Simulation summary

* CaIn2O4 (Cmcm), point defect N_O (next to 2 Ca and 3 In), on 1 of 16 sublattice sites: PBEsol ΔE_sub 5.01 eV
* C3Ge2Si4Sn (Imm2), isolated sheet, 1L nanosheet: r²SCAN+rVV10 average DOS within approximately ±0.2 eV of the Fermi level 0.152 states/eV per atom
* Ga5LaNi2 (Immm): PET-OMat-S (machine-learned potential) θD from elastic constants 315.0 K
* Be12Nb (I4/mmm), neutral point defect V_Be (10-fold site), supercell size: 52 atoms: HSE06 average DOS within approximately ±0.4 eV of the Fermi level 0.165 states/eV per atom
* CHf3N2Nb (I4mm): r2SCAN formation energy -1.27 eV atom⁻¹
* Ge4Ti6Zr (C2/m), point defect Si_Ge (10-fold site), on 1 of 12 sublattice sites: HSE06 average DOS within approximately ±0.4 eV of the Fermi level 0.637 states/eV per atom
* HfPt3Se6Te2 (P3m1): optPBE-vdW average DOS within approximately ±0.4 eV of the Fermi level 0.298 states/eV per atom
* CuAgAu2In2Al2Te8 (C2): PBEsol formation energy -0.22 eV atom⁻¹